DFT results

1. tetragonal GaTi2Zn (No. 123), neutral Ga on the Zn site, 32-site supercell: LDA density of states within about 0.4 eV of the Fermi level 0.852 states/eV per atom
2. rhombohedral CuPt3 (No. 166): N12 density of states within about 0.2 eV of the Fermi level 1.213 states/eV per atom, mean Fermi velocity 3.905 10⁵ m/s
3. Hf4S5Se3 (P3m1): r2SCAN+D3(BJ) lattice constant a 3.674 Å, lattice constant c 24.03 Å
4. Fe2Ni10AsP (I4/mmm): PBEsol energy of formation -0.20 eV/atom